Q: What does ωB97X-D3(BJ) give for gaseous B(vinyl)⁺ (doublet, cation of: vinylboron)?
A: The central atom–ligand distance d(B–C) is 1.461 angstrom.

Task: estimate the PBE0-D3(BJ) result for gaseous B(vinyl)3.
Answer: B-C internuclear separation (center-ligand) 1.555 angstrom, central B atomic charge from intrinsic atomic orbitals 0.25 e and q_Bader(B), central atom 2.02 e

Q: What does ωB97X-D3(BJ) give for gaseous BMe(NMe2)2 (name: bis(dimethylamino)(methyl)borane)?
A: The central atom–ligand distance d(B–C) is 1.596 angstrom, the central atom–ligand distance d(B–N) is 1.432 angstrom, the smallest C–B–N valence angle is 119 degrees, the widest C–B–N angle is 121 degrees and the ∠N–B–N is 120 degrees.

Q: What does ωB97X-D3(BJ) give for the post-reaction complex for the gas-phase ligand metathesis B(CH3)3 + AlCl3 → BCl(CH3)2 + Al(CH3)Cl2 (in the singlet electronic state)?
A: The scissile B–C bond distance is 4.10 angstrom, the boron-carbon bond order from Mayer analysis for the bond that the reaction breaks is 0.00, the scissile Al–Cl bond distance is 2.48 angstrom, the aluminum-chlorine bond order from Mayer analysis for the bond that the reaction breaks is 0.41, the B-Cl internuclear distance for the bond formed in going from reactants to products is 1.82 angstrom and the Mayer bond index of the B-Cl bond that the reaction creates is 1.04.

Q: What does ωB97X-D3(BJ) give for gaseous BMe2(NHMe)⁺ (doublet, cation of: dimethyl(methylamino)borane)?
A: The central atom–ligand distance d(B–C) is 1.555 angstrom, the R_B–N is 1.506 angstrom, the ∠C–B–C is 127 degrees, the smallest C–B–N valence angle is 116 degrees and the widest C–B–N angle is 117 degrees.

Task: estimate the ωB97X-D3(BJ) result for gaseous BMeI⁻ (singlet, anion of: iodo(methyl)boron).
Answer: R_B–C 1.600 angstrom, R_B–I 2.451 angstrom and C–B–I angle 100 degrees

Q: What does ωB97X-D3(BJ) give for gaseous B(CH2Ph)Cl2 (name: (benzyl)dichloroborane)?
A: The central atom–ligand distance d(B–C) is 1.567 angstrom, the central atom–ligand distance d(B–Cl) is 1.751 angstrom, the C–B–Cl angle is 121 degrees and the ∠Cl–B–Cl is 118 degrees.

Q: What does PBE0-D3(BJ) give for gaseous B(CH2SiMe3)Cl2?
A: The B-C internuclear separation (center-ligand) is 1.528 angstrom, the B-Cl internuclear separation (center-ligand) is 1.759 angstrom, the central B atomic charge from intrinsic atomic orbitals is 0.22 e and the q_Bader(B), central atom is 2.04 e.